First-principles data

With DFT-LDA, we obtain for B4MgSc (space group Pmmm) a D(E) averaged from about 0.4 eV below to about 0.4 eV above EF of 0.195 states/eV per atom.
With DFT (PBEsol), we obtain for a neutral Fe-on-Ni antisite defect in Co2Fe3Ni (space group P4/mmm) (24-atom simulation cell) a D(E) averaged from about 0.4 eV below to about 0.4 eV above EF of 0.976 states/eV per atom, a spin polarization near the Fermi level of -65.12 %, a cell spin magnetic moment of 50.72 μB and a maximum site-projected spin moment of 2.707 μB.